Computed values

An ordered monolayer of the phosphonic acid C7H9O3P (R-PO(OH)2 → RPO3H* + ½ H2, R = benzyl) on unmodified rhodium (111) (molecules packed at 3.22 per nm², 1 to a cell) was studied in r²SCAN+rVV10 on rev-vdW-DF2 geometries (remark: this kind of calculation missed its lab check; such changes were mostly too negative), where its work function difference (coated minus uncoated) equals -1.03 eV.
Within r²SCAN+rVV10, the reaction O-H* + SiMe4 → O-SiMe3* + CH4 (first ligand exchange) on amorphous SiO2 with 4.1 OH per nm² (1.45 nm² cell) (remark: one patch of a glass that a learned potential made; the reference surface relaxed to a lower form) is found to have a d(Si–O) of the new bond in the product of 1.69 Å.
N substituting for O adjacent to Mg substituting for Al (NO–MgAl) in sapphire (aluminum(III) oxide) (charge -1, spin 1/2, about C1 symmetry, nucleus: Al with 1 N at 1.86 Å and 5 O at 1.86 to 2.01 Å, 1.86 Å from the atom with the most spin) was studied in DD-PBE0 on HSE06 geometries, where its aluminum-27 nuclear quadrupole coupling eQV_zz/h equals -9.33 MHz and its net unpaired spin inside the atomic Voronoi polyhedron equals 0.000 electrons.
Within transition-state theory on HSE06-D3(BJ)//r²SCAN+rVV10, the reaction B(CH3)3(g) → B(CH3)2* + CH3* (dissociative adsorption; the two halves go to the two atoms of one dimer) at whichever two nearby dimer atoms give the lowest path (bare Si and bare Si) on bare Si(001) slab with 2×1 surface periodicity (slab area 2.36 nm² per cell) (remark: r2SCAN+rVV10 missed its lab check on barriers) is found to have a decadic logarithm of the unimolecular rate constant (s⁻¹) for reaction of the adsorbed complex at 800 °C of 11.2 and a decadic logarithm of the unimolecular rate constant (s⁻¹) for reaction of the adsorbed complex at 1000 °C of 11.3.
the reaction Al(CH3)3* → Al(CH3)2* + CH3* on Al-terminated RuAl(100) precovered with 2.5 (EtCp) per nm² (cell cross-section 1.61 nm^2) was studied in optB88-vdW//rev-vdW-DF2 (remark: the same calculation in rev-vdW-DF2 missed its lab check on clean surfaces' barriers; the barrier may be far too high, as the path may not begin at the reactant's lowest pose; the saddle has no imaginary mode on a rigid slab; the layer rearranges into a higher form than its reference, and a lower one may exist; the search may have missed a lower arrangement of the layer; any barrier to entering the layer is left out), where its E_TS − E(gas-phase reactant) equals 0.08 eV.
The reaction Te-O + NH3 → Te-NH2 + H-O of one molecule with one Te-O bond in vitreous TeO2 (at a typical Te–O–Te linkage of 123°, breaking bond 2.03 Å, target Te bonded to 4 O, leaving O to 2 Te) was studied in r²SCAN+rVV10 (remark: a learned potential made the glass; other bonds change too; the attacked bond doesn't fully break; the search may have missed a lower form), where its change in zero-point energy on reaction (from the free molecule and the empty glass) equals 0.10 eV.
Within HSE06, Ir on Ge's site in rutile GeO2 (P42/mnm) (in its lowest form at each charge) (remark: the supercell may bias an open shell's anisotropy; not checked against measurements) is found to have a change in defect formation energy at -1.5% volumetric strain under hydrostatic deformation, charge state +1, Fermi level at the VBM of 99 meV, a change in defect formation energy at +1.5% volumetric strain under hydrostatic deformation, charge state +1, Fermi level at the VBM of -94 meV, a formation energy at -2% (001) biaxial strain relative to the unstrained crystal, charge state +1, Fermi level at the valence band maximum of 73 meV, a formation energy at +2% (001) biaxial strain relative to the unstrained crystal, charge state +1, Fermi level at the valence band maximum of -53 meV, a ΔE^f (q = +1, E_F = E_v, σ ∥ [100], ε = -1%) of 1 meV and a ΔE^f (q = +1, E_F = E_v, σ ∥ [100], ε = +1%) of -16 meV.
Y substituting for Zr adjacent to Ga substituting for Hf (YZr–GaHf) in hafnium zirconate (HfZrO4) (#7) (polar orthorhombic phase, Hf and Zr in alternate (001) planes, charge 0, atom: Y with 8 O at 2.17 to 3.00 Å, part of the defect) was studied in r2SCAN, where its ground-state Bader charge of Y equals 2.26 e.